{"formula": "diffusion of the N self-interstitial along the (11-22) twin boundary in WC-type TaN", "xc": "RPBE", "remark": "not checked against measurements", "migration barrier (along [1-100]) [eV]": 1.59, "migration barrier (along [11-2-3]) [eV]": 0.35, "migration barrier in the easiest direction minus the bulk's [eV]": -2.07, "migration barrier in the easiest direction minus the bulk's, plus the segregation energy [eV]": -6.86}
{"formula": "gaseous GeH(OMe)", "case": "name: hydrido(methoxo)germanium", "xc": "ωB97X-D3(BJ)", "Hirshfeld charge on the Ge atom [e]": 0.30, "Hirshfeld charge on the lone H on the central Ge [e]": -0.12, "Hirshfeld charge on the methoxo ligand [e]": -0.19}
{"formula": "Zr-doped o-HfO2 (Pca2₁) at 50% of the cation sites, with the dopants layered in successive adjacent cation planes perpendicular to a", "case": "mechanically free, Hf16Zr16O64 cell, homogeneous polarization reversal along the pathway through the tetragonal polymorph", "xc": "r2SCAN+rVV10", "mean travel of the anions relative to the cations [Å]": 0.575, "effective charge of an anion over its travel [e]": -1.96}
{"formula": "Al(acac) adsorbed on Al/Sc-terminated Al3Sc(111)", "case": "acac: acetylacetonate", "xc": "r2SCAN+rVV10//rev-vdW-DF2", "remark": "the same calculation in rev-vdW-DF2 missed its lab check", "formation energy (against Al(s), CH4(g), H2O(g) and H2(g)) [eV]": 3.65}
{"formula": "YB4 (yttrium tetraboride)", "sg": "P4/mbm", "case": "cell and coordinates from the r²SCAN meta-GGA", "xc": "r2SCAN + Boltzmann transport with a constant relaxation time", "remark": "this method missed its lab check on Hall coefficients for a constant mean free path; so anisotropic that a polycrystal's value can lie far from the mean", "ordinary weak-field Hall coefficient at 295 K (negative if electron-like) (field along a) [×10⁻¹⁰ m³/C]": -3.46, "ordinary weak-field Hall coefficient at 295 K (negative if electron-like) (field along c) [×10⁻¹⁰ m³/C]": -20.9, "ordinary weak-field Hall coefficient at 295 K (negative if electron-like) (averaged over directions) [×10⁻¹⁰ m³/C]": -9.28}
{"formula": "gaseous TiCpBr2", "case": "name: dibromo(cyclopentadienyl)titanium", "xc": "r2SCAN-D4//ωB97X-D3(BJ)", "remark": "not checked against measurements", "vertical ionization energy [eV]": 7.49, "adiabatic ionization energy [eV]": 7.44, "vertical electron affinity [eV]": 1.24, "adiabatic electron affinity [eV]": 1.54, "anion vertical detachment energy [eV]": 1.77}
{"formula": "TiAl3 (titanium trialuminide)", "sg": "I4/mmm", "case": "Hf_Ti center, rich limits from the elemental reference phases or the onset of spontaneous vacancy formation, neglecting secondary compound phases", "xc": "RPBE on r2SCAN geometries", "remark": "not checked against measurements", "solution energy (Ti-rich, Hf from bulk Hf) [eV]": 0.14, "solution energy (Al-rich, Hf from bulk Hf) [eV]": -1.42}
{"formula": "L21 Ni2HfAl", "xc": "r2SCAN", "remark": "not checked against measurements", "electron-phonon coupling constant λ": 0.724, "transport electron-phonon coupling constant λ_tr": 0.814, "logarithmic average phonon energy ω_log [meV]": 10.3}
{"formula": "Pca2₁ Hf0.75Zr0.25O2 with 6.25% Sr on cation sites, compensated by vacancies on 3.12% of O sites", "case": "unstressed, one Hf23Zr7Sr2O62 special quasi-random structure, single-domain, long axis labelled 1, positive 3 along the polarization relative to the fluorite parent phase", "xc": "PBEsol", "remark": "not checked against measurements", "piezoelectric constant e33 [C/m²]": -1.34, "piezoelectric constant e31 [C/m²]": -1.21, "piezoelectric constant e32 [C/m²]": -1.63, "piezoelectric constant e15 [C/m²]": -0.25, "piezoelectric constant e24 [C/m²]": 0.54}
{"formula": "NbOsTe4", "sg": "Pmn2_1", "case": "r2SCAN-optimized geometry with lattice parameters a < b < c", "xc": "LAK + Boltzmann transport with a constant mean free path", "remark": "not checked against measurements; without dispersion, so weakly bound layers or chains may lie too far apart", "transverse orbital magnetoresistance Δρ/ρ (averaged over three axes, with field times mean free path at 100 T nm) [%]": 2.5, "transverse orbital magnetoresistance Δρ/ρ (averaged over three axes, with field times mean free path at 1000 T nm) [%]": 90, "longitudinal orbital magnetoresistance Δρ/ρ (averaged over three axes, with field times mean free path at 100 T nm) [%]": 0.57, "longitudinal orbital magnetoresistance Δρ/ρ (averaged over three axes, with field times mean free path at 1000 T nm) [%]": 10}
{"formula": "a free-standing (112) film of 8 cation layers cut from tetragonal (P42/nmc) Hf0.5Zr0.5O2", "case": "indexed on a 3.6 × 3.6 × 5.2 Å cell, Hf and Zr in alternate planes, with 3 HCl taken up on each face per 37 Å² cell", "xc": "r2SCAN+rVV10", "remark": "not checked against measurements; it may have no barrier to the lower form; only metastable", "effective coordination number in cation layer 1 (counted from the surface, mean of both faces)": 7.2, "effective coordination number in cation layer 2 (counted from the surface, mean of both faces)": 6.2, "effective coordination number in cation layer 3 (counted from the surface, mean of both faces)": 7.4, "effective coordination number in cation layer 4 (counted from the surface, mean of both faces)": 6.65}
{"formula": "methylated amorphous SiO2 (a model of SiOCH), with 2.8 Si-CH3 and 1.4 OH per nm²", "case": "reaction O-H* + Ru(tmm)(CO)3 → O-Ru(CO)3(tmm·H)* (Ru(tmm)(CO)3 = tricarbonyl(trimethylenemethane)ruthenium), 1.45 nm² cell, gas at 10 Pa", "xc": "transition-state theory on optB88-vdW//r2SCAN+rVV10", "remark": "r2SCAN+rVV10 missed its lab check on sticking probabilities; one patch of a glass that a learned potential made; the saddle may be that of another motion; the slab may have a lower form", "Arrhenius activation energy of the reaction from the adsorbed state (250 °C) [eV]": 0.98, "log10 of the rate constant of the reaction from the adsorbed state in s⁻¹ (250 °C)": 3.5, "log10 of the reverse rate constant in s⁻¹ (250 °C)": 1.6, "log10 of the forward rate per site in s⁻¹, ignoring the reverse reaction (250 °C)": -3.3}
{"formula": "elementary step SiCl2F* + * → SiCl2* + F* on tetragonal WSi2(112) with Si termination", "xc": "RPBE//rev-vdW-DF2", "remark": "not checked against measurements", "reaction energy (each species adsorbed separately) [eV]": -0.07}
{"formula": "bare monoclinic-phase HfO2 (-111) substrate", "case": "C atom (in C4H12NSi; bonded to N and 3 C) of reacted SiH2(NHtBu)2 (split into C4H12NSi (on Hf and O) and C4H10N (on Hf)), adsorbed at an areal density of 0.76/nm²", "xc": "r2SCAN on r2SCAN+rVV10 geometries", "remark": "other products may be lower", "Bader charge of C (ground state) [e]": 0.37, "Bader charge of C (with the core hole, counting its charge) [e]": -0.71, "adsorbate's gain of Bader electrons with the core hole (which overstates the charge transfer)": 0.15}
{"formula": "amorphous Al2O3 film surface with an areal OH density of 7.2/nm²", "case": "reaction [C6H13S]* + MoCl5 → Cl* + [C6H13S]MoCl4 at a full inhibitor layer of hexanethiol (bound by HexSH + OH* → C6H13S* + H2O; 4.5 per nm²), less one molecule per cell,, cell footprint 1.11 nm², gas pressure set to 10 Pa", "xc": "transition-state theory on rev-vdW-DF2//r2SCAN+rVV10", "remark": "not checked against measurements; a higher saddle may lie on the way; from a constrained structure, not a true saddle; in the adsorbed product the ligand only bridges to the surface; one patch of a glass that a learned potential made; the products lie above the transition state; the separated products may be too high; the slab has a lower form; the top may be a constrained point on the way into the layer; with estimated vibrations", "log10 of the net rate per site in s⁻¹, ignoring competing reactions (250 °C)": 2.2, "log10 of the net rate per site in s⁻¹, ignoring competing reactions (400 °C)": 1.2, "log10 of the net rate per site in s⁻¹, ignoring competing reactions (550 °C)": 0.6}
{"formula": "a-InGaO (In:Ga = 1:5)", "case": "Ga atom (neighbours O at 1.91, 1.93, 2.00 and 2.10 Å; H at 1.57 Å; nearest metal Ga at 3.09 Å; 1.57 Å from the defect) at an O vacancy holding one H (charge -1; as H on metal; the missing O was bonded to 1 In and 2 Ga; nearest metals Ga at 1.9 Å, In at 2.0 Å, Ga at 2.4 Å, Ga at 3.4 Å and Ga at 3.6 Å)", "xc": "r2SCAN", "remark": "not checked against measurements; a learned potential made the glass; metals trap two of the electrons, and in HSE06 such forms are almost never as stable as charge +1; without the cell's charged background, about 0.2 eV higher per unit of positive charge; with the core hole its sign may differ", "initial-state Ga 1s binding-energy shift (relative to its element's mean in the defect-free film) [eV]": 0.03, "initial-state Ga 1s binding-energy shift (relative to the same atom without the defect) [eV]": 0.01}
{"formula": "the gas-phase reaction SiF3(NEt2) → SiF3(NHEt) + C2H4", "xc": "r2SCAN-D4//PBE0-D3(BJ)", "remark": "not checked against measurements", "activation enthalpy at 298 K (one step) [kJ/mol]": 283.5}
{"formula": "Ti2AlC", "sg": "P6_3/mmc", "case": "interstitial Ag diffusion", "xc": "r2SCAN", "Bader charge of Ag (in the lowest state) [e]": -2.38, "magnetic moment of Ag (in the lowest state) [μB]": 0.0, "relaxation volume (in the lowest state) [Å³]": 15.2, "shortest Ag-Al distance (in the lowest state) [Å]": 2.34, "shortest Ag-Ti distance (in the lowest state) [Å]": 2.88}
{"formula": "CH3C(CH2)NH2 on the Ni/Si-terminated (111) surface of NiSi", "xc": "rev-vdW-DF2", "shortest bond from adsorbate C to surface Si [Å]": 1.93, "shortest bond from adsorbate N to surface Si [Å]": 1.97, "longest C-C bond length within the adsorbate [Å]": 1.54, "C-N bond length within the adsorbate [Å]": 1.52}
{"formula": "the gas-phase reaction MoCl6 → MoCl5 + Cl", "xc": "a collision-limit estimate on CCSD(T)//PBE0-D3(BJ)", "remark": "not checked against measurements", "log10 of an upper bound on the high-pressure rate constant in s⁻¹ (200 °C)": 5.6, "log10 of an upper bound on the high-pressure rate constant in s⁻¹ (300 °C)": 7.7, "log10 of an upper bound on the high-pressure rate constant in s⁻¹ (400 °C)": 9.2}
{"formula": "atomic Ti adsorbed on the Si/Ti-terminated (10-10) facet of Ti5Si3 (structure type Mn5Si3)", "case": "ideal bulk truncation, energetically most favorable termination", "xc": "RPBE", "remark": "the same calculation in r2SCAN missed its lab check on pure metals' adatoms; uses lower magnetic states in which it wasn't relaxed", "migration barrier (along [001]) [eV]": 0.54, "activation energy of diffusion, formation plus migration (along [001], stoichiometric crystal at 300 °C) [eV]": 0.98, "migration barrier (across [001]) [eV]": 1.08, "activation energy of diffusion, formation plus migration (across [001], stoichiometric crystal at 300 °C) [eV]": 1.52}
{"formula": "silicon–molybdenum neutral-atom pair in isolation", "case": "spin-polarized (unrestricted), lowest state found", "xc": "scalar-relativistic r2SCAN", "net number of unpaired spins (1.1 Å apart)": 2, "net number of unpaired spins (1.2 Å apart)": 2, "net number of unpaired spins (1.3 Å apart)": 4, "net number of unpaired spins (1.4 Å apart)": 4, "net number of unpaired spins (1.5 Å apart)": 4, "net number of unpaired spins (1.6 Å apart)": 4}
{"formula": "Sc-terminated ScSi(010) surface with one Sc atom at 2.6 Å depth replaced by Cu", "case": "axes c < a < b", "xc": "r2SCAN+rVV10 on rescaled rev-vdW-DF2 geometries", "remark": "the same calculation in rev-vdW-DF2 missed its lab check on pure metals", "substitution energy (Cu taken from solid Cu, Sc returned to solid Sc) [eV]": 2.85}
{"formula": "TiSi(210) surface reaction SiBrN(CH3)2* → SiN(CH3)2* + Br* (Si-terminated slab, cell edges b < c < a)", "xc": "optB88-vdW//rev-vdW-DF2", "remark": "the same calculation in rev-vdW-DF2 missed its lab check", "activation barrier from the adsorbed reactant [eV]": 0.02}
{"formula": "gas-phase ion-pair formation e⁻ + AlH2(NHtBu) → AlH2⁻ + NHtBu⁺ (rearranged) + e⁻", "xc": "r2SCAN-D4//ωB97X-D3(BJ)", "remark": "not checked against measurements", "thermochemical threshold energy at 0 K [eV]": 8.20}
{"formula": "gas-phase reaction ReBr3 → ReBr2 + Br", "xc": "ωB97M-V//PBE0-D3(BJ)", "bond dissociation enthalpy at 298 K [kJ/mol]": 249.6, "Gibbs energy of reaction at 298 K and 1 bar [kJ/mol]": 218, "Gibbs energy of reaction at 500 K and 1 bar [kJ/mol]": 195, "Gibbs energy of reaction at 700 K and 1 bar [kJ/mol]": 173}
{"formula": "bare (111) slab of bixbyite-phase Y2O3", "case": "C atom (in C2H3O2; bonded to 3 H and C) of reacted acetic acid (split into C2H3O2 (on Y) and H (on O)), adsorbed at an areal density of 0.52/nm²", "xc": "r2SCAN on r2SCAN+rVV10 geometries", "remark": "other products may be lower", "Bader charge of C (ground state) [e]": -0.02, "Bader charge of C (with the core hole, counting its charge) [e]": -1.09, "adsorbate's gain of Bader electrons with the core hole (which overstates the charge transfer)": 0.11}
{"formula": "amorphous SiO2 with an amorphous Al2O3 overlayer", "case": "Si atom (bonded to 4 O at 1.60 to 1.63 Å; 6.1 Å into the amorphous SiO2 from the interface) in a stack", "xc": "HSE06 ΔSCF", "remark": "atoms' shifts narrowly missed their lab check; one small model of the interface; the frozen core made Si's shifts 12% too large in test molecules", "core-level Si 2p binding-energy shift (relative to the mean line inside the amorphous SiO2) [eV]": -0.10}
{"formula": "gas-phase reaction TaBr5 + SiH4 → TaHBr4 + SiH3Br", "xc": "transition-state theory on PBE0-D3(BJ)", "remark": "not checked against measurements", "log10 of the rate per molecule in s⁻¹ under 100 Pa of the co-reactant (200 °C)": -4.0, "log10 of the rate per molecule in s⁻¹ under 100 Pa of the co-reactant (300 °C)": -2.8, "log10 of the rate per molecule in s⁻¹ under 100 Pa of the co-reactant (400 °C)": -2.0}
{"formula": "a-GaZnO (Ga:Zn = 5:1)", "case": "Ga atom (neighbours O at 1.82, 1.84, 1.86 and 1.89 Å; nearest metal Ga at 2.84 Å; 2.54 Å from the defect) at interstitial H (charge 0; as H on metal; nearest metals Ga at 2.0 Å, Ga at 2.1 Å, Ga at 2.3 Å, Ga at 2.5 Å and Ga at 3.0 Å)", "xc": "r2SCAN", "remark": "a learned potential made the glass; this method's Ga and In couplings were 30 to 70% too small in two measured radicals; the isotropic part lacks core polarization; this form is never the stable one in HSE06", "isotropic ⁶⁹Ga hyperfine coupling [MHz]": -35.3, "principal ⁶⁹Ga hyperfine value (smallest in size) [MHz]": -34.3, "principal ⁶⁹Ga hyperfine value (middle in size) [MHz]": -34.4, "principal ⁶⁹Ga hyperfine value (largest in size) [MHz]": -37.3}
{"formula": "interstitial H near the interface of amorphous HfO2 on amorphous SiO2", "case": "2.5 Å into the amorphous SiO2 from interface 2, bonded to 1 O at charge +1, bonded to 1 Si at charge -1, Fermi level at the VBM of amorphous HfO2, against H2 molecules", "xc": "HISS", "remark": "one site in one model; includes a wider rearrangement of the stack; not checked against measurements", "formation energy (charge +1) [eV]": -4.02}
{"formula": "the aqueous equilibrium [Hg(H2O)6]²⁺ + C2O4²⁻ ⇌ [Hg(C2O4)(H2O)3] + 3 H2O", "case": "ligand, in any protonation state: oxalate", "xc": "ωB97M-V/SMD//B3LYP-D4 with no outer waters", "remark": "this method missed its lab check; the method's mean absolute error on like measurements is 8.1 log units", "log10 of the binding constant at 25 °C": 14.6, "standard Gibbs energy of reaction at 25 °C [kJ/mol]": -83.3}